Calculated properties

the gas-phase silylation Ru(Me-amd)2(CO)2 + Si2H6 → Ru(Me-amd)(SiH3)(CO)2 + SiH3N(C(CH3)(NCH3))(CH3), Me-amd: N,N'-dimethylacetamidinate
functional: ωB97X-V
Ru-Si distance (new bond in the first product): 2.32 Å
Ru-Si Mayer bond order (new bond in the first product): 1.08
Hirshfeld charge on the Ru in the first product: 0.31 e